DFT results

Crystal; Space group; Theory; Remark; Lowest optical phonon frequency at Γ (imaginary shown as negative) [cm-1]
Hf3TeSSe4; Cm; PET-OMat-S (machine-learned potential); doubtful: it relaxed to a cell whose proportions differ from the given one's by over 8%; 48.48